Simulation summary

With DFT-LDA, we obtain for orthorhombic OsB2 (Pmmn) (remark: doubtful: it includes the strain energy of another functional's geometry) a ΔEf of -0.22 eV atom⁻¹.

Calculations on Cs2AgSbCl6 double perovskite (Fm-3m) (+2.4% biaxial strain in the (111) plane) with WC yield an average electron effective mass of 0.36 m₀.